Task: estimate the ωB97M-V/SMD//B3LYP-D4 result for the second transition state in the aqueous cleavage of the Si-O bond of SiF3-OGa(OH)2(H2O) (a cluster model of a silicate of Ga) by HF with H3O⁺ (3 further explicit waters, etchant at 1 mol/L, its parts already together, associative path; at this point: 2 H transfers).
Answer: Si-O Wiberg bond order (bond to the leaving group) 0.71, intrinsic atomic orbital charge on the central Si 2.04 e and intrinsic atomic orbital charge on the leaving O -0.94 e

Task: estimate the ωB97M-V/SMD//B3LYP-D4 result for the second transition state in the aqueous cleavage of the Si-O bond of Si(CH3)2(OH)-OSiH3 (a cluster model of a low-k organosilicate) by HF with HCl (3 further explicit waters, etchant at 1 mol/L, its parts already together, associative path; at this point: H transfer).
Answer: Si-O Wiberg bond order (bond to the leaving group) 0.57, intrinsic atomic orbital charge on the central Si 1.71 e and intrinsic atomic orbital charge on the leaving O -0.86 e

Q: What does ωB97M-V/SMD//B3LYP-D4 give for the second intermediate in the aqueous cleavage of the Si-O bond of Si(OH)F2-OSiH3 (a cluster model of SiO2) by H3PO4 (2 further explicit waters, etchant at 1 mol/L, associative path; at this point: adduct)?
A: The Si-O Wiberg bond order (bond to the leaving group) is 0.41, the intrinsic atomic orbital charge on the central Si is 1.99 e and the intrinsic atomic orbital charge on the leaving O is -0.86 e.

Q: What does ωB97M-V/SMD//B3LYP-D4 give for the first intermediate in the cleavage of the Si–O bond of the SiO<sub>2</sub> cluster model SiF<sub>3</sub>-OSi(OH)<sub>3</sub> by HF in aqueous solution (1 further explicit water, etchant at 1 mol/L, associative path; at this point: adduct)?
A: The Si-O Wiberg bond order (bond to the leaving group) is 0.67, the intrinsic atomic orbital charge on the central Si is 2.07 e and the intrinsic atomic orbital charge on the leaving O is -1.03 e.

Task: estimate the ωB97M-V/SMD//B3LYP-D4 result for the intermediate in the aqueous cleavage of the Si-O bond of Si(OSiH3)3-OSiH3 (a cluster model of SiO2) by F⁻ with NH4⁺ (3 further explicit waters, etchant at 1 mol/L, its parts already together, associative path; at this point: adduct).
Answer: Si-O Wiberg bond order (bond to the leaving group) 0.53, intrinsic atomic orbital charge on the central Si 1.88 e, intrinsic atomic orbital charge on the leaving O -1.01 e and Si-F Wiberg bond order (new bond) 0.47

Q: What does ωB97M-V/SMD//B3LYP-D4 give for the first transition state in the aqueous cleavage of the Si-O bond of SiF-O at a corner of the cage Si4O6, whose other corners bear H (a cluster model of SiO2) by water (helped by H3PO4) (3 further explicit waters, etchant at 1 mol/L, associative path; at this point: Si-O forms)?
A: The Si-O Wiberg bond order (bond to the leaving group) is 0.70, the intrinsic atomic orbital charge on the central Si is 1.97 e, the intrinsic atomic orbital charge on the leaving O is -1.01 e and the Si-O Wiberg bond order (forming bond) is 0.14.

Q: What does ωB97M-V/SMD//B3LYP-D4 give for the second transition state in the aqueous cleavage of the Si-O bond of Si(CH3)2-O in the ring Si(CH3)2O(SiH2O)3 (a cluster model of a low-k organosilicate) by F⁻ (3 further explicit waters, etchant at 1 mol/L, associative path; at this point: Si-O breaks)?
A: The Si-O Wiberg bond order (bond to the leaving group) is 0.19, the intrinsic atomic orbital charge on the central Si is 1.72 e and the intrinsic atomic orbital charge on the leaving O is -1.02 e.

Q: What does ωB97M-V/SMD//B3LYP-D4 give for the first transition state in the aqueous cleavage of the Si-O bond of SiF-O at a corner of the prism Si6O9, on the edge between its two triangles, whose other corners bear H (a cluster model of SiO2) by water (helped by H3PO4) (3 further explicit waters, etchant at 1 mol/L, associative path; at this point: Si-O forms)?
A: The Si-O Wiberg bond order (bond to the leaving group) is 0.70, the intrinsic atomic orbital charge on the central Si is 1.97 e, the intrinsic atomic orbital charge on the leaving O is -1.00 e and the Si-O Wiberg bond order (forming bond) is 0.20.

Task: estimate the ωB97M-V/SMD//B3LYP-D4 result for the second transition state in the aqueous cleavage of the Si-O bond of SiF3-OGa(OH)2(H2O) (a cluster model of a silicate of Ga) by OH⁻ (3 further explicit waters, etchant at 1 mol/L, associative path; at this point: H transfer).
Answer: Si-O Wiberg bond order (bond to the leaving group) 0.78, intrinsic atomic orbital charge on the central Si 1.99 e and intrinsic atomic orbital charge on the leaving O -1.03 e

Task: estimate the ωB97M-V/SMD//B3LYP-D4 result for the first transition state in the aqueous cleavage of the Si-O bond of Si(OH)3-OH by HF (6 further explicit waters, etchant at 1 mol/L, associative path; at this point: Si-F forms).
Answer: Si-O Wiberg bond order (bond to the leaving group) 0.71, intrinsic atomic orbital charge on the central Si 1.92 e, intrinsic atomic orbital charge on the leaving O -0.88 e and Si-F Wiberg bond order (forming bond) 0.18

Task: estimate the ωB97M-V/SMD//B3LYP-D4 result for the third TS of the aqueous Si(OH)<sub>3</sub>-OSi(OH)<sub>3</sub> + HF reaction (Si-O bond-breaking pathway, cluster model of SiO<sub>2</sub>) (2 further explicit waters, etchant at 1 mol/L, associative path; at this point: Si-O breaks).
Answer: Si-O Wiberg bond order (bond to the leaving group) 0.23, intrinsic atomic orbital charge on the central Si 1.96 e and intrinsic atomic orbital charge on the leaving O -0.87 e

Task: estimate the ωB97M-V/SMD//B3LYP-D4 result for TS2 of the aqueous Si(OSiH<sub>3</sub>)(OH)<sub>2</sub>-OSiH<sub>3</sub> + H2O reaction (Si–O cleavage, cluster model of SiO<sub>2</sub>) (no further explicit waters, etchant at 1 mol/L, associative path; at this point: Si-O breaks and H transfer).
Answer: Si-O Wiberg bond order (bond to the leaving group) 0.36, intrinsic atomic orbital charge on the central Si 1.90 e and intrinsic atomic orbital charge on the leaving O -0.97 e

Q: What does ωB97M-V/SMD//B3LYP-D4 give for the third transition state in the aqueous cleavage of the Si-O bond of Si(OH)3-OAs(OH)2 (a cluster model of arsenic-doped oxide) by HF2⁻ with NH4⁺ (3 further explicit waters, etchant at 1 mol/L, its parts already together, associative path; at this point: Si-O breaks)?
A: The Si-O Wiberg bond order (bond to the leaving group) is 0.23, the intrinsic atomic orbital charge on the central Si is 1.94 e and the intrinsic atomic orbital charge on the leaving O is -0.79 e.

Q: What does ωB97M-V/SMD//B3LYP-D4 give for the first transition state in the aqueous acid hydrolysis of the Si-O bond of Si(OH)<sub>3</sub>-OSiH<sub>3</sub> (a cluster model of SiO<sub>2</sub>) with H<sub>3</sub>O⁺ (6 further explicit waters, etchant at 1 mol/L, associative path; at this point: Si-O forms)?
A: The Si-O Wiberg bond order (bond to the leaving group) is 0.67, the intrinsic atomic orbital charge on the central Si is 1.91 e, the intrinsic atomic orbital charge on the leaving O is -1.03 e and the Si-O Wiberg bond order (forming bond) is 0.20.

Q: What does ωB97M-V/SMD//B3LYP-D4 give for the second transition state in the aqueous cleavage of the Si-O bond of Si(OH)2-O in the ring Si(OH)2O(SiH2O)4 (a cluster model of SiO2) by OH⁻ with N(CH3)4⁺ (3 further explicit waters, etchant at 1 mol/L, its parts already together, associative path; at this point: Si-O breaks)?
A: The Si-O Wiberg bond order (bond to the leaving group) is 0.21, the intrinsic atomic orbital charge on the central Si is 1.87 e and the intrinsic atomic orbital charge on the leaving O is -1.02 e.

Q: What does ωB97M-V/SMD//B3LYP-D4 give for the first intermediate in the aqueous cleavage of the Si-O bond of SiF-O at a corner of the prism Si6O9, on the edge between its two triangles, whose other corners bear H (a cluster model of SiO2) by H3PO4 (3 further explicit waters, etchant at 1 mol/L, associative path; at this point: adduct)?
A: The Si-O Wiberg bond order (bond to the leaving group) is 0.65, the intrinsic atomic orbital charge on the central Si is 1.92 e and the intrinsic atomic orbital charge on the leaving O is -1.01 e.

Task: estimate the ωB97M-V/SMD//B3LYP-D4 result for the third intermediate in the aqueous cleavage of the Si-O bond of SiF3-OSi(OH)3 (a cluster model of SiO2) by acid hydrolysis with H3O⁺ (4 further explicit waters, etchant at 1 mol/L, associative path; at this point: adduct).
Answer: Si-O Wiberg bond order (bond to the leaving group) 0.30, intrinsic atomic orbital charge on the central Si 2.05 e and intrinsic atomic orbital charge on the leaving O -0.85 e

Q: What does ωB97M-V/SMD//B3LYP-D4 give for the first intermediate on the neutral-water route for aqueous cleavage of the Si–O bond of SiF<sub>3</sub>–OSiH<sub>3</sub> (cluster model of SiO<sub>2</sub>) (no further explicit waters, etchant at 1 mol/L, associative path; at this point: adduct)?
A: The Si-O Wiberg bond order (bond to the leaving group) is 0.73, the intrinsic atomic orbital charge on the central Si is 2.06 e and the intrinsic atomic orbital charge on the leaving O is -1.03 e.

Task: estimate the ωB97M-V/SMD//B3LYP-D4 result for the second intermediate in the aqueous cleavage of the Si-O bond of Si(OSiH<sub>3</sub>)<sub>2</sub>(OH)-OH (a cluster model of SiO<sub>2</sub>) by water (3 further explicit waters, in pure water, associative path; at this point: adduct).
Answer: Si-O Wiberg bond order (bond to the leaving group) 0.66, intrinsic atomic orbital charge on the central Si 1.86 e and intrinsic atomic orbital charge on the leaving O -0.87 e

Task: estimate the ωB97M-V/SMD//B3LYP-D4 result for the transition state in the aqueous cleavage of the Si-O bond of SiH(GeH3)2-OH (a cluster model of SiGe) by H3PO4 (3 further explicit waters, etchant at 1 mol/L, direct path with no adduct; at this point: Si-O forms, Si-O breaks and H transfer).
Answer: Si-O Wiberg bond order (bond to the leaving group) 0.46, intrinsic atomic orbital charge on the central Si 0.72 e, intrinsic atomic orbital charge on the leaving O -0.81 e and Si-O Wiberg bond order (forming bond) 0.34

Q: What does ωB97M-V/SMD//B3LYP-D4 give for the second saddle point along the aqueous acid-hydrolysis pathway for Si-O bond scission in Si(OH)<sub>3</sub>-OSi(OH)<sub>2</sub>F by H<sub>3</sub>O⁺ (SiO<sub>2</sub> cluster model) (3 further explicit waters, etchant at 1 mol/L, associative path; at this point: 2 H transfers)?
A: The Si-O Wiberg bond order (bond to the leaving group) is 0.45, the intrinsic atomic orbital charge on the central Si is 1.89 e and the intrinsic atomic orbital charge on the leaving O is -0.92 e.

Task: estimate the ωB97M-V/SMD//B3LYP-D4 result for the first transition state in the aqueous cleavage of the Si-O bond of Si(CH2SiH3)(OH)2-OSiH3 (a cluster model of a low-k film or a silane's monolayer) by HF2⁻ (3 further explicit waters, etchant at 1 mol/L, associative path; at this point: Si-F forms).
Answer: Si-O Wiberg bond order (bond to the leaving group) 0.60, intrinsic atomic orbital charge on the central Si 1.79 e, intrinsic atomic orbital charge on the leaving O -1.04 e and Si-F Wiberg bond order (forming bond) 0.26

Task: estimate the ωB97M-V/SMD//B3LYP-D4 result for the first intermediate in the aqueous cleavage of the Si-O bond of SiF3-OSiH3 (a cluster model of SiO2) by water (helped by acetic acid) (3 further explicit waters, etchant at 1 mol/L, associative path; at this point: adduct).
Answer: Si-O Wiberg bond order (bond to the leaving group) 0.69, intrinsic atomic orbital charge on the central Si 2.03 e and intrinsic atomic orbital charge on the leaving O -1.01 e

Q: What does ωB97M-V/SMD//B3LYP-D4 give for the first transition state in the aqueous cleavage of the Si-O bond of Si(OH)3-OSi(OH)3 (a cluster model of SiO2) by H3PO4 (no further explicit waters, etchant at 1 mol/L, associative path; at this point: Si-O forms and H transfer)?
A: The Si-O Wiberg bond order (bond to the leaving group) is 0.49, the intrinsic atomic orbital charge on the central Si is 1.89 e, the intrinsic atomic orbital charge on the leaving O is -0.88 e and the Si-O Wiberg bond order (forming bond) is 0.46.